[WC] Ni5Ti, (010) thin film, ca. 10 Å thick, outermost nickel exchanged for copper: density of states within about 0.2 eV of the Fermi energy = 0.830 states/eV per atom
[optB88-vdW] Pd2Au2Ag3 [C2/m], (110) surface, 11.0 Å film: WF = 5.1 eV